First-principles data

Within r2SCAN, 2H-Si (+2% biaxial strain in (11-20), no Poisson relaxation) is found to have a total energy per atom referenced to zero strain of 11.96 meV/atom and an average of the two in-plane principal stresses (tension taken as positive) of 4.557 GPa.

delafossite LaCuO2 (space group R-3m) (+3% uniaxial strain along [11-20]) was studied in MS1, where its total energy per atom referenced to zero strain equals 5.702 meV/atom and its longitudinal stress in uniaxial tension (+) or compression (−) equals 3.369 GPa.

BaB2GeO6 (space group R-3) (-1.5% uniaxial deformation along [0001]) was studied in r2SCAN+D3(BJ), where its total energy per atom referenced to zero strain equals 0.554 meV/atom and its longitudinal stress in uniaxial tension (+) or compression (−) equals -1.026 GPa.

InGaAl2P4 (space group Amm2) (+0.5% biaxial strain in the (001) plane) was studied in PBEsol, where its total energy per atom referenced to zero strain equals 0.350 meV/atom and its average of the two in-plane principal stresses (tension taken as positive) equals 0.582 GPa.

Within MACE-MPA-0 (machine-learned potential), Pb2Sn2HgS5 (space group Cm) (-0.75% biaxial strain in the (010) plane) is found to have a total energy per atom referenced to zero strain of 0.715 meV/atom and an average of the two in-plane principal stresses (tension taken as positive) of -0.585 GPa.

CaZrGeO5 (space group C2/c) (+1.6% biaxial strain in (001), no Poisson relaxation) was studied in rigid-ion Morse (force field), where its total energy per atom referenced to zero strain equals 6.231 meV/atom and its average of the two in-plane principal stresses (tension taken as positive) equals 4.379 GPa.

Within PBEsol, ordered Al0.4In0.2Ga0.4As (space group Cm) (+1.2% isotropic strain within the (010) plane) is found to have a total energy per atom referenced to zero strain of 2.960 meV/atom and an average of the two in-plane principal stresses (tension taken as positive) of 1.646 GPa.

Within r2SCAN+D3(BJ), HfSn2S4Se2 (space group Cm) (+2.4% biaxial strain in the (001) plane, other dimensions held) is found to have a total energy per atom referenced to zero strain of 12.61 meV/atom and an average of the two in-plane principal stresses (tension taken as positive) of 3.315 GPa.

PbBrI (space group R-3m) (+2% biaxial strain in the (0001) plane) was studied in PET-OMAD-S+D3(BJ) (machine-learned potential), where its total energy per atom referenced to zero strain equals 1.709 meV/atom and its average of the two in-plane principal stresses (tension taken as positive) equals 0.387 GPa.

ZrGeO4 (space group Cmmm) (-1.5% isotropic strain within the (010) plane) was studied in MACE-MPA-0 (machine-learned potential), where its total energy per atom referenced to zero strain equals 9.585 meV/atom and its average of the two in-plane principal stresses (tension taken as positive) equals -9.164 GPa.

InAlP2 (space group P-4m2) (+1.5% biaxial strain in the (110) plane, other dimensions held) was studied in PBEsol, where its total energy per atom referenced to zero strain equals 5.211 meV/atom and its average of the two in-plane principal stresses (tension taken as positive) equals 2.377 GPa.

ordered Cd0.4Hg0.6Te (space group R3m) (-1% isotropic strain within the (0001) plane) was studied in N12, where its total energy per atom referenced to zero strain equals 1.825 meV/atom and its average of the two in-plane principal stresses (tension taken as positive) equals -0.738 GPa.

Sc2O2S (space group P-3m1) (+1.5% isotropic strain within the (0001) plane) was studied in MACE-MPA-0+D3(BJ) (machine-learned potential), where its total energy per atom referenced to zero strain equals 4.914 meV/atom and its average of the two in-plane principal stresses (tension taken as positive) equals 3.862 GPa.

SnGeSi4 (space group I-4m2) (-2.25% isotropic strain within the (001) plane) was studied in LDA, where its total energy per atom referenced to zero strain equals 10.66 meV/atom and its average of the two in-plane principal stresses (tension taken as positive) equals -3.459 GPa.

wurtzite GaAs (space group P63mc) (-1.5% biaxial strain in the (11-20) plane) was studied in MS1, where its total energy per atom referenced to zero strain equals 4.029 meV/atom and its average of the two in-plane principal stresses (tension taken as positive) equals -1.991 GPa.

antiperovskite Sr3SnO (space group Pm-3m) (+1.2% biaxial strain in the (001) plane) was studied in LDA, where its total energy per atom referenced to zero strain equals 2.624 meV/atom and its average of the two in-plane principal stresses (tension taken as positive) equals 1.380 GPa.